First-principles data

When a nearest-neighbor V_{O}–V_{O} pair in A-lanthanum(III) oxide (charge +1, spin 1/2, on the O site with 6 La at a mean 2.73 Å and the O site with 4 La at a mean 2.39 Å, about Cs symmetry, nucleus: La with 6 O at 2.33 to 2.74 Å, 6.69 Å from the atom with the most spin) is calculated with r2SCAN on HSE06 geometries (remark: hardly checked against measurements for such a metal; the orbital term is left out, and may be large; the isotropic part lacks core polarization), the isotropic ¹³⁹La hyperfine coupling a is 128 MHz and the axial ¹³⁹La hyperfine coupling b (A∥ = a + 2b) is 18.1 MHz.